Calculated properties

cubic PbSrRu<sub>2</sub>O<sub>6</sub> in #225, P = 6 GPa by DFT (PBEsol) → spin polarization near E<sub>F</sub> 14.37 %
hexagonal La<sub>2</sub>MoN<sub>2</sub>O<sub>2</sub> in #187, P = 6 GPa by WC (remark: doubtful) → spin polarization near E<sub>F</sub> -17.91 %
tetragonal RuNbO<sub>4</sub> in #119 by RPBE (remark: doubtful) → spin polarization near E<sub>F</sub> -38.34 %, maximum local spin moment 0.294 Bohr magnetons
tetragonal Fe<sub>2</sub>Co<sub>3</sub>Ag<sub>3</sub> in #99 by DFT (PBE) (remark: doubtful) → spin polarization near E<sub>F</sub> -52.03 %